DFT results

* a Si dangling bond (backed by three Si) near the interface of HfO2 on Si(001), 0.7 Å into the Si from interface 2, the lower (001) face of Si against HfO2, total charge 0, reaction: Si• + HF → Si-F + H: DFT-HSE06 (remark: one path at one site in one model; the released atom ends up bonded, not free; more than one step, with one saddle converged; the reactants have a lower arrangement; a carrier stays in the bands, so the reacting atoms have another charge; not checked against measurements) forward barrier 0.23 eV
* clean Mo(110), C atom (bonded to O and 2 C; one of 2 alike) of intact adsorbed Ru(acac)3, coverage 0.65 × 10¹⁴ cm⁻²: PBEsol ΔSCF on r²SCAN+rVV10 geometries (remark: not checked against measurements; partly dissociated, with a bond stretched by over 18%; at best metastable, as a reacted form is lower; a charge-transfer final state, so the main line may lie higher) core-level C 1s binding-energy shift (relative to C bonded to 4 H in gaseous CH4, after adding the adsorbate-free surface's work function) -0.11 eV
* O_i near the Al2O3/Al0.25Ga0.75N(0001) interface, 0.5 Å into the Al0.25Ga0.75N from interface 1, the Ga face, (0001), of Al0.25Ga0.75N against Al2O3, bonded to 1 Al + 3 Ga at charge +2, bonded to 1 Al + 2 Ga at charge -2: DFT-HSE06 (remark: one site in one model) net spin moment (charge state 0) 0.00 μB, length of the O atom's shortest bond, to N (charge state 0) 1.462 Å, intrinsic atomic orbital (IAO) charge of the O atom (charge state 0) -0.52 e
* Y- and H-doped o-ZrO2 (Pca2₁), Y on 3.12% of cation sites and H on 1.56% of anion sites, zero external stress, single Zr31YO63H SQS cell, concerted ferroelectric switching via tetragonal geometry: DFT-PBEsol (remark: the same calculation in r2SCAN+rVV10 missed its lab check; real films switch at far lower fields) intrinsic coercive field from the path's steepest slope (forward) 9.6 MV/cm, intrinsic coercive field from the path's steepest slope (backward) 9.2 MV/cm
* acid hydrolysis of the Si–C bond in the low-k organosilicate cluster model Si(OH)3-CH3 by aqueous H3O⁺, reactants plus 4 explicit H2O, etchant conc. 1 M, dissociative mechanism: ωB97M-V/SMD//B3LYP-D4 (remark: this method missed its lab check; probably too high, as the hydronium must stay beside the bond) electronic energy of the reactant complex relative to the separated reactants -43.0 kJ/mol, electronic energy of the first intermediate relative to the separated reactants (with the bond broken and nothing in its place) 89.5 kJ/mol, electronic energy of the second transition state relative to the separated reactants (H transfer) 91.3 kJ/mol, electronic energy of the second intermediate relative to the separated reactants (with the bond broken and nothing in its place) 90.6 kJ/mol, electronic energy of the product complex relative to the separated reactants -115.5 kJ/mol
* gas-phase dissociative electron attachment e⁻ + ScH(iPr)2 → Sc(iPr)2 + H⁻: PBE0-D3(BJ)//ωB97X-D3(BJ) (remark: not checked against measurements) thermochemical threshold energy at 0 K 2.56 eV
* Zr in P63/mmc, solute Sn atoms: optB86b-vdW on r²SCAN geometries (remark: the same calculation in r2SCAN missed its lab check on differences between solutes) equilibrium activation energy of diffusion by vacancies, from its most stable site 2.96 eV
* GaAs, substitutional Zr impurity at the Ga site, charge 0, spin 1/2, about D2 symmetry, nucleus: Zr with 4 As at 2.61 Å, part of the defect and with the most spin: DD-PBE0 on HSE06 geometries (remark: hardly checked against measurements for such a metal; the orbital term is left out, and may be large; the isotropic part lacks core polarization) axial ⁹¹Zr hyperfine coupling b (A∥ = a + 2b) 15.5 MHz